## LaSn (Cmcm, orthorhombic), lattice parameters ordered b > a > c
RPBE + Boltzmann transport with electron-phonon scattering results
remark: the same calculation in r2SCAN missed its lab check
electron-phonon resistivity at 295 K along [100]: 182 μΩ·cm
electron-phonon resistivity at 295 K along [010]: 78.7 μΩ·cm
electrical resistivity due to phonon scattering at 295 K, current along c: 32.8 μΩ·cm
resistivity due to phonon scattering at T = 295 K (1/σ<sub>avg</sub>, with σ averaged over directions): 61.6 μΩ·cm
carrier mean free path of the electrons at 295 K, as the ρλ product over the electron-phonon resistivity: 4.11 nm